compound  symmetry  system  method  result  experiment
AgIn3Sr2  No. 8  -  optB88-vdW  density of states within about 0.2 eV of the Fermi energy 0.515 states/eV per atom  -
B2 AlPd  -  -  LDA  density of states within about 0.2 eV of the Fermi energy 0.311 states/eV per atom; Fermi velocity averaged over the Fermi surface 9.972 10⁵ m/s  -
Nb2W5  No. 166  +1% isotropic strain within the (0001) plane  LDA  density of states within about 0.2 eV of the Fermi energy 0.399 states/eV per atom  -
L12 AlCu3  -  -  OFR2  density of states within about 0.2 eV of the Fermi energy 0.297 states/eV per atom; Fermi velocity averaged over the Fermi surface 10.56 10⁵ m/s  -
MnSe2  No. 164  using the MnS2 cell parameters  LAK  density of states within about 0.2 eV of the Fermi energy 0.310 states/eV per atom; Fermi velocity averaged over the Fermi surface 4.944 10⁵ m/s; spin polarization near the Fermi level 76.21 %; maximum site-projected spin moment 3.300 μB  unstrained MnSe2 (cubic, Pa-3): ordered moment 5 μB (for Mn, 4.2 K)
CuIn4Rh  No. 97  -  HSEsol  density of states within about 0.2 eV of the Fermi energy 0.321 states/eV per atom  -
LaAuAl  C2/m  -  LAK  density of states within about 0.2 eV of the Fermi energy 0.536 states/eV per atom  -
BaSb2O6  P4/mmm  -  MS1  density of states within about 0.2 eV of the Fermi energy 0.234 states/eV per atom  -
C2Hf3N2Ti  No. 187  -  HSE06  density of states within about 0.2 eV of the Fermi energy 0.227 states/eV per atom  -
ZrV2S3Se3  P3m1  -  r²SCAN  density of states within about 0.2 eV of the Fermi energy 0.456 states/eV per atom; spin polarization near the Fermi level 77.55 %; maximum site-projected spin moment 1.357 μB  -
Co4NbNi  No. 216  using the NbIrCo4 cell parameters  HSEsol  density of states within about 0.2 eV of the Fermi energy 0.544 states/eV per atom; spin polarization near the Fermi level -57.35 %; maximum site-projected spin moment 2.109 μB  -
AuNb  No. 67  -  LDA  density of states within about 0.2 eV of the Fermi energy 0.562 states/eV per atom; Fermi velocity averaged over the Fermi surface 5.499 10⁵ m/s; Voigt–Reuss–Hill shear modulus 38.49 GPa; polycrystalline Young's modulus (Hill) 108.5 GPa; Poisson's ratio (Voigt–Reuss–Hill average) 0.409; isotropic aggregate VP 4.186 km/s  -